Computed values

According to DFT-HSE06, Au on Sn's site in rutile SnO2 (P42/mnm) (net spin 0 μB at charge +1 and 1 μB at charge 0) has a (+/0) CTL above the VBM of 1.88 eV and a donor ionization energy (+/0) of 0.98 eV.